{"compound": "regular O atom (as a self-trapping site) near the interface of amorphous Al2O3 on amorphous InGa3Zn2O8", "system": "interface 2, depth 1.9 Å into a-Al2O3, 2 aluminum neighbors", "method": "DFT-HSE06", "remark": "one site in one model; shallow levels aren't counted", "equilibrium charge state for E_F = E_VBM of a-InGa3Zn2O8 [e]": 2, "stable charge state with the Fermi level at the conduction band minimum of a-InGa3Zn2O8 [e]": 0.00}
{"compound": "intermediate minimum on the potential energy surface for the gas-phase ligand exchange MoOCl3 + Al(C2H5)3 → MoO(C2H5)Cl2 + Al(C2H5)2Cl", "system": "doublet, with both the old and the new bonds, off the path", "method": "r²SCAN-D4//ωB97X-D3(BJ)", "remark": "not checked against measurements", "enthalpy relative to the separated reactants at 298 K [kJ/mol]": -107.0}